compound; space group; case; method; remark; result
ordered Hf₀.₁₂₅Ti₀.₁₂₅Zr₀.₇₅; Cmmm; using the HfTiNb₆ cell parameters; PBEsol; -; "average distance from each atom to its closest neighbor 2.823 Å; mean distance between the Zr site and its first-shell neighbors 2.937 Å"
Rh5Sn3; Cmmm; -; r²SCAN; without LO-TO splitting; top zone-centre optical mode 251 cm^-1
Zr5Ru; Cmmm; -; HSE06; -; ΔEf -0.24 eV per atom
NaHgSbSe₄; I4̄; -; HSE12s; -; lowest ω_opt(Γ) (< 0 if imaginary) 26.64 cm^-1
MgAs₂O₆; P3̄1m; -; PBEsol; -; ΔEf -1.65 eV per atom
GeSi₄C₄Sn; P3m1; -; LDA; -; mean density of states in a window of roughly ±0.2 eV centred on EF 0.135 states/eV per atom
CuAu2In; P4/mmm; on the lattice of PdAu2In; MGGAC; -; "mean density of states in a window of roughly ±0.2 eV centred on EF 0.290 states/eV per atom; ⟨vF⟩ 12.33 10⁵ m/s"
K₂CaCdSb₂; P4̄m2; -; AM05; doubtful; static k value 14.6
RbNa₂H₃; Immm; -; PBEsol; -; ΔEf -0.19 eV per atom
BeAg₂TiSe₄; I4̄; at 3 gigapascals; CAM-B3LYP; -; calculated energy gap 4.75 eV
In₄Bi₃Sb; P4̄3m; -; SCAN; doubtful: it includes the strain energy of another functional's geometry; mixing enthalpy with respect to F4̄3m InSb and F4̄3m InBi 2.898 meV/atom
Ag₄TiTe₄; I4̄2m; -; r2SCAN+rVV10; -; ΔEf -0.28 eV per atom
Ta₂TiN₃; Cm; -; PET-OMAD-S (machine-learned potential); -; ΔEf -1.49 eV per atom
CoNi₃; R3̄m; -; MACE-MPA-0 (machine-learned potential); -; "C44 89.89 GPa; ν_VRH 0.295; polycrystalline longitudinal sound velocity 6.260 km s⁻¹; vt (polycrystal) 3.375 km s⁻¹; θD^el 505.2 K"
In₃AlPAs₃; Pmm2; at 4 gigapascals; LDA; -; lowest ω_opt(Γ) (< 0 if imaginary) 37.30 cm^-1
ordered Sn₀.₂₅Si₀.₁₂₅Ge₀.₆₂₅; Cm; -; vdW-DF3-opt2; -; ΔEf 0.05 eV per atom
Bi₄O₇; P1̄; under biaxial strain of -3% in the (100) plane; r²SCAN; -; "E_strained − E_unstrained 16.56 meV/atom; half-trace of the in-plane stress tensor (compression negative) -5.959 GPa"
Ca₆HfS₈; Fm3̄m; -; HISS+SOC; -; calculated direct band gap 3.695 eV
AlBNP; P3m1; -3% uniaxial strain along [1-100], other dimensions held; PBEsol; -; "E_strained − E_unstrained 12.52 meV/atom; axial stress under uniaxial loading (tensile positive) -11.75 GPa"
TiNbCuAl₃; R3m; -; PET-OMat-S (machine-learned potential); -; cell volume per atom 15.3 Å^3/atom
SrCdIn; Imm2; -; r2SCAN+SOC; -; cell volume per atom 29.2 Å^3/atom
Nb₂RuAl₃; P6₃/mmc; -; MS1; doubtful: it includes the strain energy of another functional's geometry; ΔEf -0.50 eV per atom
Ba₃Sb₂O₈; R3̄m; under biaxial strain of -1.2% in the (0001) plane; PBEsol; without LO-TO splitting; top zone-centre optical mode 750 cm^-1
BaNiGa; P63/mmc; -; r2SCAN+rVV10; -; mean density of states in a window of roughly ±0.2 eV centred on EF 0.972 states/eV per atom